Within r2SCAN+rVV10, hexagonal Cl6EuSn2 (space group #189) (remark: the magnetic order is undecided) is found to have a largest atomic magnetic moment of 6.79 Bohr magnetons, a saturation magnetisation μ_0M_s of 0.37 T, an absolute DOS spin polarization at E_F of 81 % and a lowest energy among non-FM spin configurations, referenced to FM of 0.0 meV per magnetic atom. cubic Laves phase CaIr2 was studied in r2SCAN meta-GGA, where its largest atomic magnetic moment equals 0.24 Bohr magnetons, its saturation magnetisation μ_0M_s equals 0.10 T, its absolute DOS spin polarization at E_F equals 2 % and its lowest energy among non-FM spin configurations, referenced to FM equals 5 meV per magnetic atom. Within r2SCAN meta-GGA, monoclinic FeLa2NiO6 (space group #12) is found to have a largest atomic magnetic moment of 3.59 Bohr magnetons, a saturation magnetisation μ_0M_s of 0.00 T and a lowest energy among non-FM spin configurations, referenced to FM of -13 meV per magnetic atom. Within r2SCAN meta-GGA, cubic Co2MnNb (space group #225) is found to have a largest atomic magnetic moment of 3.57 Bohr magnetons, a saturation magnetisation μ_0M_s of 1.33 T, an absolute DOS spin polarization at E_F of 87 % and a lowest energy among non-FM spin configurations, referenced to FM of 100 meV per magnetic atom.